DFT results

Q: What does HISS+SOC give for the (110) face of Ir2CoGe4 [C2/m, No. 12] (9.8 Å thick film)?
A: The electronic density of states near the Fermi level (within about 0.2 eV) is 0.369 states/eV per atom.

Task: estimate the BLYP result for Hf2TaGe2 [P4/mbm, No. 127].
Answer: electronic density of states near the Fermi level (within about 0.4 eV) 0.456 states/eV per atom

Task: estimate the MACE-MPA-0 (machine-learned potential) result for Co6BPb2 [Fm-3m, No. 225].
Answer: G_Hill 53.67 GPa, Hill-averaged Young's modulus 144.6 GPa, elastic constant C11 205.9 GPa, elastic constant C12 132.8 GPa, elastic constant C44 69.38 GPa and max. Γ phonon freq. (computed cell) 509.0 1/cm

Task: estimate the optPBE-vdW result for a (110) slab of Pd4AuCu (≈12 Å thick, Au → Li substitution at the outermost Au sites).
Answer: vacuum work function 4.84 eV

Q: What does HSE06 give for the neutral argon interstitial in Na2ZrF6 [P-31m, No. 162] (27-atom supercell)?
A: The calculated largest spacing between adjacent energy levels near the Fermi level is 8.754 eV and the calculated occupied-unoccupied gap is 8.754 eV.

Q: What does r2SCAN give for Sn substituting for In in Mg2Pd9In [P4/mmm] (1 in 4)?
A: The electronic density of states near the Fermi level (within about 0.4 eV) is 0.780 states/eV per atom.

Task: estimate the DD-r2SCANH result for In7GaP8 [Fmm2, No. 42].
Answer: calculated largest spacing between adjacent energy levels near the Fermi level 1.644 eV and calculated occupied-unoccupied gap 1.644 eV

Q: What does HSE12 give for Y2S2Te [Immm, No. 71]?
A: The atomic volume is 30.2 A^3/atom.

Task: estimate the r2SCAN result for MgBe3Po4 [P-43m].
Answer: atomic volume 28.1 A^3/atom

Q: What does LDA give for a neutral Ga vacancy (site 4 of 6) in InGa6As7 [R3m] (42-atom cell) (remark: doubtful: the moment doesn't fit the electron count, so bands are partly filled on this k-mesh)?
A: The calculated occupied-unoccupied gap is 0.000 eV.

Task: estimate the r2SCAN+rVV10 result for Ca3Cu2Ni2As4 [P-3m1, No. 164].
Answer: electronic density of states near the Fermi level (within about 0.4 eV) 0.366 states/eV per atom

Q: What does HSE06 give for a neutral titanium monovacancy in TiNb2Al2 [P4/mbm, No. 127] (30-atom supercell, elemental reference states) (remark: doubtful: it includes the strain energy of another functional's geometry)?
A: The energy of formation is 4.30 eV.